amorphous SiO2 with 4.1 F per nm², Cl atom (in Cl3MoO; bonded to Mo; one of 3 alike) of reacted MoOCl4 (split into Cl3MoO (on O) and Cl (on Si)), coverage 0.69 per nm² by PBEsol ΔSCF on r2SCAN+rVV10 geometries (remark: its lab check passed, but had no case like this; one small patch, and a learned potential made the glass; the surface is metastable, as it has a lower form; other products may be lower) -> binding energy Eb of the chlorine 2p3/2 level with respect to the vacuum level of the surface without adsorbates (calibrated to one measured line) 205.20 eV
Ir(111) (clean surface), Cl atom (bonded to B) of intact adsorbed BCl3, adsorption density 0.98 nm⁻² by PBEsol ΔSCF on r2SCAN+rVV10 geometries (remark: its lab check passed, but had no case like this; at best metastable, as a reacted form is lower) -> Cl 2p3/2 core-level binding energy relative to EF (calibrated against one experimental peak) 198.52 eV
amorphous Al₂O₃ surface with OH at an areal density of 7.2 nm⁻², Cl atom (no bond to the surface; accepting 2 H bonds from O) of reacted Si(nPr)Cl3 (split into C3H7Cl2Si (on O) and Cl (with no bond to the surface)), adsorption density 0.90 nm⁻² by r2SCAN ΔSCF on r2SCAN+rVV10 geometries (remark: its lab check passed, but had no case like this; one small patch, and a learned potential made the glass; the surface is metastable, as it has a lower form; other products may be lower) -> binding energy Eb of the chlorine 2p3/2 level with respect to the vacuum level of the surface without adsorbates (calibrated to one measured line) 202.93 eV
Ru(0001) (clean surface), Cl atom (bonded to Nb) of intact adsorbed NbCl5, adsorption density 0.99 nm⁻² by PBEsol ΔSCF on r2SCAN+rVV10 geometries (remark: its lab check passed, but had no case like this; a charge-transfer final state, so the main line may lie higher) -> Cl 2p3/2 core-level binding energy relative to EF (calibrated against one experimental peak) 197.55 eV